| Crystal | Symmetry | System | Functional | Result |
|---|---|---|---|---|
| Al₃Mg | Cmmm, orthorhombic | +3% biaxial strain in the (001) plane | MEAM (force field) | energy relative to the unstrained cell 9.561 meV/atom; mean in-plane stress, positive in tension 2.754 GPa |
| half-Heusler MgLiAs | - | +1.5% uniaxial strain along [001], other dimensions held | MS2 | energy relative to the unstrained cell 1.279 meV/atom; uniaxial stress, positive in tension 1.499 GPa |